| Formula | Space group | Case | Functional | Indium-115 quadrupole coupling constant eQV_zz/h [MHz] | Voronoi spin population of the atom [electrons] |
|---|---|---|---|---|---|
| InGaZnO₄ (IGZO) | P2/m, monoclinic | Al replacing Ga next to an O self-interstitial (Al(Ga)–Oᵢ), Ga and Zn ordered in rows, charge +1, spin 1/2, about Cs symmetry, nucleus: In with 6 O at 2.09 to 2.27 Å, 3.01 Å from the atom with the most spin, mean of 2 alike | r2SCAN on HSE06 geometries | 177 | 0.004 |
| bixbyite In2O3 | Ia-3 | interstitial F, charge 0, spin 1/2, about C1 symmetry, nucleus: In with 6 O at 2.16 to 2.26 Å and 1 F at 2.17 Å, 2.17 Å from the atom with the most spin | DD-PBE0 on HSE06 geometries | -105 | -0.004 |